Simulation summary

r2SCAN meta-GGA run on orthorhombic Pd4Eu3Si4 (Immm) finished: formation energy = -0.85 eV atom⁻¹
DFT (PBE) run on tetragonal Pb2Pt (I4/mcm) finished: atomic volume = 24.6 Å³/atom
r2SCAN meta-GGA run on rhombohedral Pt2Li3 (R-3m) finished: formation energy = -0.47 eV atom⁻¹
r2SCAN meta-GGA run on CsPa(BO3)2 (I41/amd), no spin finished: formation energy = -2.94 eV atom⁻¹